When ordered Ge0.625Si0.375O2 in No. 65 is calculated with r²SCAN, the magnetic moment is 0.00 μB per atom.

We ran r²SCAN on the nickel palladium boride Ni2Pd3B in No. 212 (remark: the magnetic order is undecided) and found that its magnetic moment is 0.31 μB per atom.

We ran r²SCAN+rVV10 on AgHg2InTe4 in I-4 and found that its magnetic moment is 0.00 μB per atom.

When HfMo2O5 in P-1 is calculated with r²SCAN, the magnetic moment is 0.00 μB per atom.